Calculated properties

According to HSE06, Cd$_{5}$ZnSe$_{4}$Te$_{2}$ in Cm, monoclinic has a mean separation ⟨d⟩ between selenium and its 4 closest neighbors of 2.661 Å.
According to SCAN+rVV10, LaMn$_{2}$Al$_{2}$C in P4/mmm, tetragonal has a mean density of states in a window of roughly ±0.4 eV centred on E$_{F}$ of 0.433 states/eV per atom, a spin polarization ratio near the Fermi energy of 22.49 % and a maximum site-projected spin moment of 2.999 μ_B.
At the PET-MAD-S 1.6 (machine-learned potential) level, WSi$_{5}$C$_{6}$ in P3m1, trigonal (remark: without LO-TO splitting) shows a highest optical phonon frequency at Γ of 887 cm-1.
At the r2SCAN level, NbTiGe$_{2}$ in P2/m, monoclinic (cell parameters taken from HfTiGe$_{2}$) shows a λ of 0.870 and an electron mean free path at room temperature of 3.054 nm.
According to PBEsol, NiAl$_{2}$ in Fm$\bar{3}$m, cubic has a max. Γ phonon freq. (computed cell) of 336.0 cm-1.
At the PBEsol0+SOC level, ordered HgS₀.₂₅Se₀.₂₅Te₀.₅ in I4̄2m, tetragonal shows a calculated minimum direct band gap of 0.586 eV.
At the PET-MAD-S 1.6+D3(BJ) (machine-learned potential) level, ScHAt2 in P63/mmc shows an atomic volume of 25 Å^3/atom.
According to PBEsol, Ti$_{2}$TaMo$_{3}$ in Pm, monoclinic has an atomic volume of 16 Å^3/atom.